Simulation summary

- Fe5O3F7 in C2: r2SCAN+U average Bader volume of Fe 8.5 Å³, average Bader volume of O 13.6 Å³, average Bader volume of F 12.7 Å³
- Cs2LiEuI6 in #225: r2SCAN+rVV10 average Bader volume of Cs 43.2 Å³, average Bader volume of Li 4.0 Å³, average Bader volume of Eu 19.3 Å³, average Bader volume of I 52.9 Å³
- Cs3Rb3SrI8 in #166: r2SCAN+rVV10 average Bader volume of Cs 41.4 Å³, average Bader volume of Rb 30.7 Å³, average Bader volume of Sr 20.8 Å³, average Bader volume of I 61.2 Å³
- EuOsIrSi2 in #119: r2SCAN average Bader volume of Eu 17.4 Å³, average Bader volume of Os 21.7 Å³, average Bader volume of Ir 22.0 Å³, average Bader volume of Si 12.6 Å³
- NiV2Se4 in #164: r2SCAN+rVV10 average Bader volume of Ni 10.8 Å³, average Bader volume of V 10.5 Å³, average Bader volume of Se 25.2 Å³
- KV4(P4O13)(PO4)(P2O7) in #2: r2SCAN+U average Bader volume of K 21.6 Å³, average Bader volume of V 8.0 Å³, average Bader volume of P 2.8 Å³, average Bader volume of O 15.2 Å³
- LaIrIn4 in #51: r2SCAN average Bader volume of La 24.5 Å³, average Bader volume of Ir 24.5 Å³, average Bader volume of In 23.1 Å³
- LaGeSb in Cmcm: r2SCAN+rVV10 average Bader volume of La 23.2 Å³, average Bader volume of Ge 27.2 Å³, average Bader volume of Sb 30.6 Å³
- Ca2LaTaN4 in #31: r2SCAN average Bader volume of Ca 13.4 Å³, average Bader volume of La 22.0 Å³, average Bader volume of Ta 12.8 Å³, average Bader volume of N 19.8 Å³
- Ag2PSe5 in #1: r2SCAN+rVV10 average Bader volume of Ag 20.9 Å³, average Bader volume of P 18.4 Å³, average Bader volume of Se 27.2 Å³
- SrCaSn3 in #63: r2SCAN average Bader volume of Sr 22.5 Å³, average Bader volume of Ca 16.1 Å³, average Bader volume of Sn 41.3 Å³
- Cu5Ga2Al in #139: r2SCAN average Bader volume of Cu 13.3 Å³, average Bader volume of Ga 13.4 Å³, average Bader volume of Al 7.7 Å³
- Ni4Zn3Sn in #139: r2SCAN average Bader volume of Ni 12.4 Å³, average Bader volume of Zn 11.5 Å³, average Bader volume of Sn 16.1 Å³
- Au3P11 in #8: r2SCAN average Bader volume of Au 24.8 Å³, average Bader volume of P 18.4 Å³
- La(CN2)F in #63: r2SCAN average Bader volume of La 18.0 Å³, average Bader volume of C 5.5 Å³, average Bader volume of N 14.6 Å³, average Bader volume of F 13.6 Å³
- Zr4GeTe4 in C2/m: r2SCAN+rVV10 average Bader volume of Zr 15.7 Å³, average Bader volume of Ge 26.1 Å³, average Bader volume of Te 36.3 Å³
- SrYCuSe3 in #62: r2SCAN average Bader volume of Sr 19.4 Å³, average Bader volume of Y 14.9 Å³, average Bader volume of Cu 14.6 Å³, average Bader volume of Se 32.8 Å³
- K8PuO6 in #148: r2SCAN+rVV10 average Bader volume of K 27.2 Å³, average Bader volume of Pu 14.3 Å³, average Bader volume of O 17.0 Å³
- Ca4InBi in #123: r2SCAN average Bader volume of Ca 18.6 Å³, average Bader volume of In 75.9 Å³, average Bader volume of Bi 70.3 Å³
- Li3N in P6/mmm: r2SCAN average Bader volume of Li 3.6 Å³, average Bader volume of N 32.8 Å³
- Ta3Nb2B6 in #65: r2SCAN average Bader volume of Ta 12.5 Å³, average Bader volume of Nb 12.6 Å³, average Bader volume of B 9.2 Å³
- TiRhSi in #189: r2SCAN average Bader volume of Ti 10.0 Å³, average Bader volume of Rh 18.5 Å³, average Bader volume of Si 14.4 Å³
- RaTiO3 in #221: r2SCAN average Bader volume of Ra 22.4 Å³, average Bader volume of Ti 7.2 Å³, average Bader volume of O 12.3 Å³
- double perovskite Cs2NaSmCl6: r2SCAN+rVV10 average Bader volume of Cs 39.4 Å³, average Bader volume of Na 8.5 Å³, average Bader volume of Sm 16.7 Å³, average Bader volume of Cl 34.3 Å³